Sc₃In₂AlN₆ [Pmm2] by r2SCAN => length of lattice vector a 3.164 Å, cell parameter along the b axis 4.521 Å, c 9.507 Å